Calculated properties

Formula, Symmetry, System, Theory, Minimum optical phonon frequency ω_min at the Γ point (imaginary modes negative) [cm-1]
B3BiAsSb, P3m1, -, DFT (PBE), 71.21
Cd₃SSeTe, P3m1, +1.5% biaxial strain in the (0001) plane, Stillinger-Weber (force field), 53.98